Calculated properties

Task: estimate the PBEsol result for the Ir4 Mg1 (110) surface [No. 87] (t_film = 12.9 Å).
Answer: vacuum work function 5.20 eV

Q: What does r2SCAN give for the (11-20) surface of CsCO3 [R-3c] (5.9 Å film)?
A: The vacuum work function is 5.81 eV.

Task: estimate the HSE06 result for the La1 Sb2 (010) surface [No. 14] (t_film = 3.6 Å) (remark: doubtful).
Answer: vacuum work function 3.56 eV

Task: estimate the r2SCAN result for the Fe3 Ge2 (10-11) surface [No. 166] (t_film = 4.2 Å) (remark: doubtful).
Answer: vacuum work function 4.49 eV